Calculated properties

DFT (PBE) gives the (0 0 1) facet of RhCu2 [#139] (5.5 Å slab) an electronic density of states near the Fermi level (within about 0.2 eV) of 1.187 states/eV per atom. PBE+rVV10L gives a (110)-oriented slab of MnZnS2 (slab thickness ca. 7 Å, Miller indices {100} in the underlying cubic lattice, Ba substitution at the outermost Mn positions) an electronic density of states near the Fermi level (within about 0.2 eV) of 0.202 states/eV per atom, a spin polarization near EF of 21.93 % and a largest local spin magnetic moment μ_spin of 3.942 μB. optB86b-vdW predicts that the (1 0 0) facet of CaBe2Ge2-type ThNi2P2 (10.2 Å slab) has an electronic density of states near the Fermi level (within about 0.2 eV) of 0.542 states/eV per atom. DFT (r2SCAN) predicts that the (10-10) surface of NiAs-type NiBi [P63/mmc] (7.1 Å film) has an electronic density of states near the Fermi level (within about 0.2 eV) of 0.897 states/eV per atom. rev-vdW-DF2 predicts that a sheet of CuSnO2 [P4mm] (2 layers) (remark: doubtful) has an electronic density of states near the Fermi level (within about 0.2 eV) of 0.278 states/eV per atom. DFT (PBEsol) gives a (100) film of TiIrO4 (about 10 Å thick ({110} on the underlying tetragonal axes)) an electronic density of states near the Fermi level (within about 0.2 eV) of 0.619 states/eV per atom. DFT (PBE) gives the (11-20) facet of ordered Hf0.5Zr0.5 [#187] (6.4 Å slab) (remark: doubtful) an electronic density of states near the Fermi level (within about 0.2 eV) of 1.110 states/eV per atom. DFT-LDA predicts that NiCuAl2 [#123] has an electronic density of states near the Fermi level (within about 0.2 eV) of 0.221 states/eV per atom. DFT (PBE) predicts that K2NiF4-type Ba2RuO4 [#139] has an electronic density of states near the Fermi level (within about 0.2 eV) of 0.635 states/eV per atom. DFT (PBE) gives the (0 0 1) facet of YP [#225] (5.6 Å slab) an electronic density of states near the Fermi level (within about 0.2 eV) of 0.041 states/eV per atom. DFT (PBE) predicts that the (100) surface of rutile WO2 [P42/mnm] (12.5 Å film) has an electronic density of states near the Fermi level (within about 0.2 eV) of 0.299 states/eV per atom. DFT (PBEsol) predicts that the (0001) facet of Rh3Al [#194] (8.6 Å slab) has an electronic density of states near the Fermi level (within about 0.2 eV) of 1.247 states/eV per atom. DFT (PBE) predicts that the (1 1 0) facet of Ni3Ga2Sb2 [#12] (10.9 Å slab) has an electronic density of states near the Fermi level (within about 0.2 eV) of 0.480 states/eV per atom. r2SCAN+D3(BJ) gives HfSnSe2Te2 [#6] an electronic density of states near the Fermi level (within about 0.2 eV) of 0.182 states/eV per atom. optB88-vdW predicts that the (010) surface of NbVC [P21/m] (4.5 Å film) has an electronic density of states near the Fermi level (within about 0.2 eV) of 0.874 states/eV per atom. DFT (PBE) predicts that Ta2NbN3 [P-62m] has an electronic density of states near the Fermi level (within about 0.2 eV) of 0.044 states/eV per atom. DFT-LDA predicts that the (1 1 0) facet of Fe2PtPd [#47] (4.3 Å slab) has an electronic density of states near the Fermi level (within about 0.2 eV) of 0.924 states/eV per atom, a spin polarization near EF of -64.04 % and a largest local spin magnetic moment μ_spin of 3.025 μB. AM05 predicts that the (11-20) facet of Cr2CO [#187] (4.1 Å slab) (remark: doubtful) has an electronic density of states near the Fermi level (within about 0.2 eV) of 0.978 states/eV per atom. DFT (PBE) gives MgSb2 [#11] an electronic density of states near the Fermi level (within about 0.2 eV) of 0.329 states/eV per atom. DFT (PBEsol) gives the (0 1 0) facet of PtPdGeSi [#26] (12.2 Å slab) an electronic density of states near the Fermi level (within about 0.2 eV) of 0.384 states/eV per atom. DFT (PBE) gives the (1 0 0) facet of PdNiSi2 [#31] (10.2 Å slab) an electronic density of states near the Fermi level (within about 0.2 eV) of 0.378 states/eV per atom. rev-vdW-DF2 predicts that a (001)-oriented slab of VC (approximately 8 Å thick, with W on the outermost V sites) has an electronic density of states near the Fermi level (within about 0.2 eV) of 0.538 states/eV per atom. DFT (PBEsol) gives the (11-20) facet of NbSiC2 [#160] (9.6 Å slab) an electronic density of states near the Fermi level (within about 0.2 eV) of 0.323 states/eV per atom. DFT (PBEsol) predicts that the (1 1 0) facet of rock-salt LuSe [#225] (7.8 Å slab) has an electronic density of states near the Fermi level (within about 0.2 eV) of 0.508 states/eV per atom.